Calculated properties

When the reaction OctPO3H2 → C8H18O3P* + H* (by C-H scission; OctPO3H2 = octylphosphonic acid) on clean (110) facet of W (1.48 nm² cell, gas at 10 Pa) is calculated with transition-state theory on optB88-vdW//r2SCAN+rVV10 (remark: r2SCAN+rVV10 missed its lab check on sticking probabilities; crowded by its periodic images; with estimated vibrations), the log10 of the first-order rate constant for reaction of the adsorbed species, in s⁻¹, at 250 °C is 5.7.
When the reaction [C5H9O2]* + HfCp(NMe2)3 → NMe2* + [C5H9O2]Hf(C5H5)(NMe2)2 (HfCp(NMe2)3 = (cyclopentadienyl)tris(dimethylamido)hafnium) at a full inhibitor layer of pivalic acid (bound by tBuCOOH + OH* → C5H9O2* + H2O; 2.8 per nm²), less one molecule per cell, on amorphous SiO$_{2}$ with 4.1 OH per 100 Å² of surface (1.45 nm² cell, gas at 10 Pa) is calculated with transition-state theory on ωB97M-V//r2SCAN+rVV10 (remark: not checked against measurements; from a constrained structure, not a true saddle; one patch of a glass that a learned potential made; the slab has a lower form; with estimated vibrations), the log10 of the first-order rate constant for reaction of the adsorbed species, in s⁻¹, at 250 °C is -4.4.
We ran transition-state theory on rev-vdW-DF2//r2SCAN+rVV10 on the reaction BuSH → SBu* + H* (by S-H scission; BuSH = butanethiol) on amorphous HfO$_{2}$ with 6.7 × 10¹⁴ F atoms/cm² (1.19 nm² cell, gas at 10 Pa) (remark: this method missed its lab check on sticking probabilities; includes a rearrangement of the surface; one patch of a glass that a learned potential made; the slab has a lower form; with estimated vibrations) and found that its log10 of the first-order rate constant for reaction of the adsorbed species, in s⁻¹, at 250 °C is 4.5.
We ran transition-state theory on ωB97M-V//r2SCAN+rVV10 on the reaction Mo(CO)6 → Mo(CO)5* + CO at a full inhibitor layer of ethanol (bound by EtOH + OH* → C2H5O* + H2O; 5.4 per nm²) on amorphous Al2O3 with 7.2 OH per nm² (1.11 nm² cell, gas at 10 Pa) (remark: not checked against measurements; a higher saddle may lie on the way; a surface atom is drawn up, over an unknown barrier; an unconfirmed saddle; one patch of a glass that a learned potential made; the slab has a lower form; with estimated vibrations) and found that its log10 of the first-order rate constant for reaction of the adsorbed species, in s⁻¹, at 250 °C is -15.0.
When the reaction N-H* + HfCp2Me2 → N-Hf(C5H5)Me2* + CpH (HfCp2Me2 = bis(cyclopentadienyl)dimethylhafnium) on amorphous Si$_{3}$N$_{4}$ with surface densities of 4.3 NH$_{2}$ and 4.3 NH per nm² (1.16 nm² cell, gas at 10 Pa) is calculated with transition-state theory on ωB97M-V//r2SCAN+rVV10 (remark: r2SCAN+rVV10 missed its lab check on sticking probabilities; an approximate top, which may be no true saddle; its edge-sharing tetrahedra may be unusually reactive; one patch of a glass that a learned potential made; the slab has a lower form; with estimated vibrations), the log10 of the first-order rate constant for reaction of the adsorbed species, in s⁻¹, at 250 °C is -8.3.
We ran transition-state theory on optB88-vdW//r2SCAN+rVV10 on the reaction Mo(cht)(CO)3 → Mo(cht)(CO)2* + CO* (Mo(cht)(CO)3 = tricarbonyl(cycloheptatriene)molybdenum) on clean (111) facet of Cu (0.88 nm² cell, gas at 10 Pa) (remark: r2SCAN+rVV10 missed its lab check on sticking probabilities; a higher saddle may lie on the way; the adsorbed molecule has a nearly broken bond) and found that its log10 of the first-order rate constant for reaction of the adsorbed species, in s⁻¹, at 250 °C is 8.9.
When the reaction PhPO3H2 → C6H6O3P* + H* (by C-H scission; PhPO3H2 = phenylphosphonic acid) on clean (110) facet of Mo (1.12 nm² cell, gas at 10 Pa) is calculated with transition-state theory on rev-vdW-DF2//r2SCAN+rVV10 (remark: this method missed its lab check on sticking probabilities; with estimated vibrations), the log10 of the first-order rate constant for reaction of the adsorbed species, in s⁻¹, at 250 °C is 6.1.
When the reaction O-[C3H9Si]* + Ru(EtCp)2 → O-Ru(EtCp)* + [C3H9Si]EtCp (Ru(EtCp)2 = bis(ethylcyclopentadienyl)ruthenium) at a full inhibitor layer of (dimethylamino)trimethylsilane (bound by SiMe3(NMe2) + H* → SiC3H9* + C2H7N; 2.8 per nm²) on Cu$_{2}$O(100) model of the Cu native oxide, with 5.6 bridging OH sites per nm² (1.43 nm² cell, gas at 10 Pa) is calculated with transition-state theory on optB88-vdW//r2SCAN+rVV10 (remark: not checked against measurements; from a constrained structure, not a true saddle; with estimated vibrations), the log10 of the first-order rate constant for reaction of the adsorbed species, in s⁻¹, at 250 °C is -41.0.